{"formula": "decomposition of adsorbed cyclo[CH2CH2CHCHCH] to adsorbed cyclopentadiene and adsorbed H on Ru(10-11)", "xc": "RPBE//rev-vdW-DF2", "activation barrier from the adsorbed reactant [eV]": 0.15}